DFT (PBEsol) predicts that tetragonal SnSi5 (I-4m2) has a formation energy of 0.26 eV atom⁻¹. DFT (PBEsol) predicts that orthorhombic YZrB4 (Pmmm) has a DOS near E_F (about ±0.4 eV) of 0.216 states/eV per atom, an isotropic shear modulus μ (Hill approximation) of 200.9 GPa, a Hill-averaged Young's modulus of 456.2 GPa, a Γ-point frequency of the computational cell's topmost phonon branch of 779.8 cm^-1, a mixing energy relative to YB2 and ZrB2 in the P6/mmm structure of 15.01 meV atom⁻¹ and a ν_H of 0.135.